Calculated properties

| compound | case | method | remark | charge transition level above the a-InGaZnO<sub>4</sub> VBM for +1 → 0, at the fixed geometry of the initial charge state [eV] | E<sub>relax</sub> after vertical transition (+1 → 0) [eV] | charge transition level above the a-InGaZnO<sub>4</sub> VBM for 0 → +1, at the fixed geometry of the initial charge state [eV] | E<sub>relax</sub> after vertical transition (0 → +1) [eV] | mass-weighted distortion ΔQ (+1/0) [amu^½ Å] |
|---|---|---|---|---|---|---|---|---|
| O vacancy in the vicinity of the a-InGaZnO<sub>4</sub>/a-SiO<sub>2</sub> interface | d = 3.2 Å from interface 1 into a-SiO<sub>2</sub>, local coordination 2 × Si | hybrid DFT (HSE06) | one site in one model; a metastable level; this method missed its lab check; includes rebonding | 2.96 | 1.90 | -0.01 | 1.07 | 3.6 |